Simulation summary

According to PET-OMAD-S+D3(BJ) (machine-learned potential), ZnCd3Te4 (R3m, #160) has a lowest optical phonon at the zone centre (negative if imaginary) of 22.43 cm⁻¹. At the PET-OMat-S (machine-learned potential) level, HfNbAg (P4/nmm, #129) shows a lowest optical phonon at the zone centre (negative if imaginary) of 64.23 cm⁻¹. At the PET-MAD-S 1.6 (machine-learned potential) level, Rb2Ca2H4ClF (I4/mmm, #139) shows a lowest optical phonon at the zone centre (negative if imaginary) of -55.12 cm⁻¹. At the MACE-MPA-0 (machine-learned potential) level, HfV2Rh9 (P-3m1, #164) shows a lowest optical phonon at the zone centre (negative if imaginary) of 83.06 cm⁻¹. According to r2SCAN, silver fluoride (P63/mmc, #194) (-1.2% equibiaxial strain in (0001)) has a lowest optical phonon at the zone centre (negative if imaginary) of 62.48 cm⁻¹. According to r2SCAN, Co2Pt2CuAl (P4mm, #99) has a lowest optical phonon at the zone centre (negative if imaginary) of 70.55 cm⁻¹. According to r2SCAN, B2NP (P3m1, #156) (at 8 gigapascals) has a lowest optical phonon at the zone centre (negative if imaginary) of 283.6 cm⁻¹. According to HSE06, iron diarsenide (I4/mcm, #140) has a lowest optical phonon at the zone centre (negative if imaginary) of 106.9 cm⁻¹.